First-principles data

- AlCoLiF$_{6}$ (P4$_{2}$nm, #102): r²SCAN+U net moment 0.00 μB per atom
- α-CrF$_{4}$: r²SCAN+U+rVV10 net moment 0.00 μB per atom